Calculated properties

At the r2SCAN level, BaRu4Sb12 (Im-3) shows a heat of formation of -0.4 eV atom⁻¹. At the r2SCAN level, MnCo3Si6 (Immm) shows a bulk elastic modulus of 223 GPa. At the r2SCAN level, Pd3LaS4 (Pm-3n) shows a mass density of 6.28 g/cm³, a decomposition energy (negative if stable) of -40 meV/atom, a cohesive energy (E_coh) of 4.63 eV atom⁻¹ and a D(EF) of 0.44 per eV per atom. At the r2SCAN level, RhAl4F15 (R-3) shows a V/N of 11 Å³/atom. According to r2SCAN, the (10-10) surface of Nb3Se4 (P63/m) (slab: large) has a H adsorption energy (r2SCAN) of -1.00 eV. At the RPBE level, AlPt8Ge6As (011) (Pm) (slab: large) shows an O adsorption energy (RPBE) of 0.43 eV, a RPBE-calculated adsorption energy E_ads for CO of -0.60 eV and a ΔE_O* − ΔE_CO* from RPBE of 1.03 eV. According to r2SCAN, Sr23SiO24 (100) (Cm) (remark: may be polar) has an E_surf of 0.6 J m-2. At the r2SCAN level, the (0001) surface of MgTiGe3O9 (R-3) shows a VBM depth below vacuum of 5.9 eV. At the r2SCAN level, AgF3 (P3221) shows a heat of formation of -1.1 eV atom⁻¹. At the r2SCAN level, Hf3Pt2CuIn2Sb (I-4m2) shows a heat of formation of -0.8 eV atom⁻¹. According to r2SCAN, CoYSi2 (061) (Cmcm) (without spin polarization) has an E_surf of 1.7 J m-2. At the r2SCANh level, Sn8CuCs7I8O48 (P3) shows a heat of formation of -1.1 eV atom⁻¹. According to r2SCAN, TiTl2O3 (Pnma) has a theoretical band gap Eg of 2.4 eV. At the r2SCAN+rVV10 level, HgK2 (20-23) (P63/mmc) shows an E_surf of 0.1 J m-2. At the r2SCAN level, Hf4ReOs3 (Im-3m) shows a rigidity modulus of 122 GPa and a Young's modulus (Y) of 311 GPa. According to r2SCAN, KCsSi2 (I41/acd) has a mass density of 2.75 g/cm³, a decomposition energy (negative if stable) of 34 meV/atom and a cohesive energy (E_coh) of 2.84 eV atom⁻¹. At the r2SCAN level, RhY4Se3 (I-43m) shows a bulk elastic modulus of 68 GPa. At the r2SCAN+rVV10 level, SnSc3KS6 (P21/m) shows a rigidity modulus of 36 GPa and a Young's modulus (Y) of 89 GPa. At the r2SCAN level, ThCr2Si2-type Co2NdSi2 (105) (without spin polarization) shows an E_vac − EF of 3.4 eV. In experiments on FeAgS2 (lenaite, I-42d), the density is 4.6 g/cm³. According to r2SCAN, FeAgS2 (Pna21) has a mass density of 4.54 g/cm³, a decomposition energy (negative if stable) of -29 meV/atom and a cohesive energy (E_coh) of 3.80 eV atom⁻¹. According to HSEsol, In5CuS8 (R-3m) has a heat of formation of -0.7 eV atom⁻¹. According to r2SCAN, BiSbO3 (Pna21) has a mass density of 7.09 g/cm³, a decomposition energy (negative if stable) of 16 meV/atom and a cohesive energy (E_coh) of 4.03 eV atom⁻¹. According to r2SCAN, the (100) surface of RhHfF7 (P21/c) has a VBM depth below vacuum of 8.6 eV. At the the study of doping limits (r2SCAN+rVV10, against HSE06's band edges) level, CdHg2MgTe4 (I-42m) shows an n-type Fermi-level pinning position below the conduction band edge of -0.08 eV and an EF − EV at the p-type doping limit of 0.04 eV. According to r2SCAN+rVV10, Zn3BaO4 (Ama2) has a mass density of 5.78 g/cm³ and a cohesive energy (E_coh) of 4.25 eV atom⁻¹. According to derived from HSE06, and from the study of self-trapping (r2SCAN, with the carrier's self-interaction removed), with any spin-orbit correction, Hf10Ge9TeO40 (C2) has a theoretical separation of the self-trapped hole level from the CBM (any SOC correction included in the gap) of 1.85 eV. At the r2SCAN level, MnTiSi (P-62m) (elements: metals) shows a minimum anti-site pair energy of 1.42 eV. According to r2SCAN+rVV10, CsAgZrS3 (Cmcm) has a bulk elastic modulus of 43 GPa. According to r2SCAN, CaSn2As2 (R-3m) has a V/N of 26 Å³/atom. At the r2SCAN level, YLu3N4 (10-10) (P63/mmc) shows an E_surf of 1.4 J m-2. According to HSE06, Li3CsSi4O10 (C2/m) has a theoretical band gap Eg of 6.2 eV. At the r2SCAN+rVV10 level, the Cu_i defect in HfLi2Rb2Te4 (C222) (remark: with one Li atom pushed out of its site, may include the filling of a band) shows a Cu binding energy (one added atom) of -1.37 eV.